compound	symmetry	system	method	remark	result
AuO6SbZn2	C2/m	-	r²SCAN+rVV10	-	magnetization M 0.00 μ_B/atom
NiO5Sc2	P-1	-	r²SCAN+U	the magnetic order is undecided	largest local moment 0.77 μB; magnetic polarization J 0.00 T; absolute DOS spin polarization at E_F 77 %; energy advantage of parallel spin alignment over the best alternative arrangement 0.0 meV per magnetic atom
MgN2Ta	P63/mmc	-	r2SCAN meta-GGA	-	formation energy -1.30 eV per atom
AuPSr	P63/mmc	-	r2SCAN meta-GGA	-	calculated density 7.55 g/cm3; formation energy with respect to competing phases -106 meV/atom; E_coh 3.92 eV per atom; total density of states (TDOS) at E_F 0.04 per eV per atom
Mn4NbV	F-43m	-	r2SCAN meta-GGA	-	calculated density 7.29 g/cm3; formation energy with respect to competing phases 148 meV/atom; E_coh 3.95 eV per atom; total density of states (TDOS) at E_F 0.71 per eV per atom
CuSi3	Imma	-	r2SCAN meta-GGA	-	V/N 17.9 A^3/atom
Cr14La14O39	C2	-	r²SCAN+U	-	formation energy -3.10 eV per atom
CuSi2	P-3m1	-	r2SCAN meta-GGA	-	calculated density 4.05 g/cm3; E_coh 4.21 eV per atom; total density of states (TDOS) at E_F 0.199 per eV per atom
NaCa6Ni3O12	C2	-	r²SCAN+U	-	largest local moment 1.07 μB; magnetic polarization J 0.05 T
BeHgSe2	I-42d	light: 638, lifetime: 1, gap: HSE06, bands: semilocal	HSE06, with r²SCAN's spin-orbit correction	-	calculated absorber band gap in the cell 1.82 eV
AgF7Sr2	P-1	-	r²SCAN+rVV10	-	formation energy -3.07 eV per atom
Hg2Li3NaO4 (100)	Pm	-	r2SCAN meta-GGA	-	surface energy per unit area 0.40 J/m^2
Bi2Ni2S5	C2/m	-	r²SCAN+rVV10	-	largest local moment 1.40 μB; magnetic polarization J 0.00 T; energy advantage of parallel spin alignment over the best alternative arrangement -61 meV per magnetic atom
S4Sb3	Pnma	-	r²SCAN+rVV10	-	V/N 25.7 A^3/atom
IrTaNbO7	Cm	-	r²SCAN+rVV10	-	V/N 13.5 A^3/atom
Mn2RhPt	Pmmm	reaction: release_Mn	the RPA on a reaction (on r²SCAN's orbitals)	-	energy required to release solid manganese within the random phase approximation 0.71 eV per Mn atom
Mn4HTe2Br3	P2221	-	r²SCAN+rVV10	-	formation energy -0.70 eV per atom
MnZrGeN3	P1	-	r2SCAN meta-GGA	-	magnetization M 0.10 μ_B/atom
Ba4H6HfLa2O12Ti5	P-3m1	-	r2SCAN meta-GGA	-	V/N 13.2 A^3/atom
N2O2Sc3Ti	R-3m	-	r2SCAN meta-GGA	-	elastic shear modulus 141 GPa; E-modulus 346 GPa
Cu3O3Y	P2/c	-	r2SCAN meta-GGA	-	V/N 13.6 A^3/atom
Fe2MoO6	I41md	-	r²SCAN+U	-	largest altermagnetic splitting between spin-up and spin-down bands 0.44 eV; average altermagnetic spin splitting 0.107 eV; stabilization energy of the best altermagnetic state over the best non-altermagnetic state 12.1 meV per magnetic atom
As2BaCd2O8	R-3	-	r2SCAN meta-GGA	-	V/N 14.1 A^3/atom
Hf3NTi (20-1)	C2/m	-	r2SCAN meta-GGA	-	WF 3.14 eV
O2Sc2Se	P-3m1	-	r²SCAN+rVV10	-	formation energy -3.27 eV per atom
Ru2IrO7	Cc	-	r²SCAN+rVV10	-	V/N 10.4 A^3/atom
Ba4Lu2O4(O2)3	P-1	-	HSE06 hybrid DFT	-	calculated min. direct gap 4.80 eV; calculated density 6.45 g/cm3
MoOBr3	P42nm	-	r²SCAN+U+rVV10	the magnetic order is undecided	magnetization M 0.20 μ_B/atom
boron suboxide	R-3m	-	r2SCAN meta-GGA	-	formation energy -0.75 eV per atom
As6Ba3Cu2MgMn6Te2	Imm2	-	r2SCAN meta-GGA	-	magnetization M 0.00 μ_B/atom
Cd3Mn3Ni2O8	C222	-	r²SCAN+U	the magnetic order is undecided	largest local moment 4.23 μB; magnetic polarization J 0.32 T; energy advantage of parallel spin alignment over the best alternative arrangement -44 meV per magnetic atom
K2Co(SeO3)2	C2/m	-	r²SCAN+U	the magnetic order is undecided	magnetization M 0.27 μ_B/atom